DFT results

## Si₀.₆₅Al₀.₃₅O₁.₂₄N₀.₃₉ glass
r²SCAN results
remark: a learned potential made the glass
static dielectric constant: 6.65

## amorphous Si56P24B20 oxide
r²SCAN+rVV10 results
remark: a learned potential made the glass
density: 2.240 g/cm³
Young's modulus: 55.3 GPa
mean coordination of the cations: 3.89
mean bond length: 1.561 Å
formation energy: -2.70 eV/atom

## amorphous Sn70Zn30 oxide
r²SCAN results
remark: a learned potential made the glass
static dielectric constant: 14.1

## (In₂O₃)₀.₅₄(SiO₂)₀.₄₁₃(Al₂O₃)₀.₀₄₈ glass
r²SCAN results
remark: a learned potential made the glass
static dielectric constant: 12.9

## Ge₃₄Te₃₆Se₃₀ glass (at.%)
r²SCAN results
remark: a learned potential made the glass
static dielectric constant: 17.5

## Ge₅Sb₃₈Se₅₇ glass (at.%)
r²SCAN with HSE06's shift results
remark: a learned potential made the glass
refractive index at 1550 nm: 3.370

## amorphous Si52Al37Mg11 oxide
r²SCAN+rVV10 results
remark: a learned potential made the glass
density: 2.623 g/cm³
Young's modulus: 86.6 GPa
mean coordination of the cations: 4.20
mean bond length: 1.738 Å
formation energy: -3.03 eV/atom

## SnO₂–ZnO–In₂O₃ glass (50.9 mol% SnO₂, 33.5 mol% ZnO, 15.6 mol% In₂O₃)
r²SCAN results
remark: a learned potential made the glass
static dielectric constant: 14.8

## (La₂O₃)₀.₄₂₉(SiO₂)₀.₅₇₁ glass
a learned potential results
density: 4.970 g/cm³
number density: 66.37 atoms/nm³
mean coordination of the cations: 5.977

## (Nb₂O₅)₀.₄₇₁(ZrO₂)₀.₅₂₉ glass
r²SCAN with HSE06's shift results
remark: a learned potential made the glass
computed Tauc gap: 4.24 eV
refractive index at 633 nm: 2.209

## Fe₆₈Hf₇B₇P₁₈ glass (at.%)
r²SCAN results
remark: a learned potential made the glass
density: 7.793 g/cm³
mean coordination: 11.8
mean bond length: 2.569 Å
formation energy: -0.170 eV/atom

## (Al₂O₃)₀.₈₄(Nb₂O₅)₀.₁₆ glass
r²SCAN results
remark: a learned potential made the glass
static dielectric constant: 11.4

## amorphous Mg57Si43 oxynitride with 40% N
r²SCAN results
remark: a learned potential made the glass
formation energy: -2.136 eV/atom

## Ga₈Ge₂₄As₁₀Se₅₈ glass (at.%)
r²SCAN+D3 results
remark: a learned potential made the glass
formation energy: -0.228 eV/atom

## Si₀.₄₉Ca₀.₂₉Al₀.₂₂O₀.₉₂N₀.₄₅ glass
r²SCAN+rVV10 results
remark: a learned potential made the glass
density: 2.877 g/cm³
Young's modulus: 113 GPa
mean coordination of the cations: 4.62
mean bond length: 1.989 Å
formation energy: -2.52 eV/atom

## Co₈₉Nb₅B₆ glass (at.%)
r²SCAN results
remark: a learned potential made the glass
density: 8.762 g/cm³
mean coordination: 12.4
mean bond length: 2.495 Å
formation energy: 0.0886 eV/atom

## Si₄₃Se₅₇ glass (at.%)
r²SCAN+rVV10 results
remark: a learned potential made the glass
density: 3.215 g/cm³
Young's modulus: 21.7 GPa
mean coordination: 2.87
mean bond length: 2.309 Å
formation energy: -0.301 eV/atom

## Ge₂₇As₂₂Se₅₁ glass (at.%)
r²SCAN with HSE06's shift results
remark: a learned potential made the glass
refractive index at 1550 nm: 2.909

## (HfO₂)₀.₅₂₉(Sc₂O₃)₀.₂₆₅(Ta₂O₅)₀.₂₀₆ glass
r²SCAN results
remark: a learned potential made the glass
static dielectric constant: 20.7

## Ge₁₅Te₄₂Se₄₃ glass (at.%)
r²SCAN with HSE06's shift results
remark: a learned potential made the glass
refractive index at 1550 nm: 3.440

## Ge₁₀As₃₂S₅₈ glass (at.%)
r²SCAN results
remark: a learned potential made the glass
static dielectric constant: 7.84

## Zr₀.₃₄Si₀.₂₆Hf₀.₂₃Ba₀.₁₇O₁.₁₃N₀.₄₆ glass
r²SCAN+rVV10 results
remark: a learned potential made the glass
density: 5.849 g/cm³
Young's modulus: 109 GPa
mean coordination of the cations: 5.82
mean bond length: 2.228 Å
formation energy: -2.85 eV/atom

## (SnO₂)₀.₇₆₁(Ga₂O₃)₀.₀₈₇(HfO₂)₀.₁₅₂ glass
r²SCAN+rVV10 results
remark: a learned potential made the glass
density: 6.831 g/cm³
Young's modulus: 134 GPa
mean coordination of the cations: 5.77
mean bond length: 2.051 Å
formation energy: -2.05 eV/atom

## Si₅₆N₃₇H₇ glass (density 2.312 g/cm³)
r²SCAN results
remark: a learned potential made the glass
static dielectric constant: 10.2

## B₆₄H₁₅Si₁₄N₇ glass (density 2.358 g/cm³)
r²SCAN with HSE06's shift results
remark: a learned potential made the glass; this method failed a lab check: refractive index
refractive index at 633 nm: 3.443

## (Al₂O₃)₀.₂₄₆(BaO)₀.₄₃₅(La₂O₃)₀.₂₀₃(SiO₂)₀.₁₁₆ glass
r²SCAN results
remark: a learned potential made the glass
static dielectric constant: 14.8

## La₀.₆₂Hf₀.₃₈O₀.₉₃N₀.₅ glass
r²SCAN results
remark: a learned potential made the glass
static dielectric constant: 23.4

## ZnO–SnO₂ glass (52 mol% ZnO, 48 mol% SnO₂)
r²SCAN results
remark: a learned potential made the glass
static dielectric constant: 14.0

## amorphous Hf60Y24Al9Ta7 oxide
r²SCAN results
remark: a learned potential made the glass
static dielectric constant: 19.8

## (SiO₂)₀.₆(SrO)₀.₂₄(CaO)₀.₁₆ glass
r²SCAN results
remark: a learned potential made the glass
static dielectric constant: 7.78

## amorphous Ta56Ti37Sc7 oxide
r²SCAN with HSE06's shift results
remark: a learned potential made the glass
computed Tauc gap: 4.37 eV
refractive index at 633 nm: 2.186

## (In₂O₃)₀.₄₀₇(Al₂O₃)₀.₂₂(SnO₂)₀.₃₇₄ glass
r²SCAN+rVV10 results
remark: a learned potential made the glass
density: 5.993 g/cm³
Young's modulus: 117 GPa
mean coordination of the cations: 5.43
mean bond length: 2.053 Å
formation energy: -2.14 eV/atom